DFT results

Compound	Case	Theory	on-site spring constant k$_{min}$ of iridium in the most compliant direction [eV/Å²]	Middle eigenvalue of the on-site force-constant matrix of Ir [eV/Å²]	Ir self-force constant along the stiffest principal axis [eV/Å²]
α-germanium	$\mathrm{Ir_{Ge}}$ center, zero net charge, N↑ − N↓ = 1	r2SCAN meta-GGA	16.8	16.8	18.4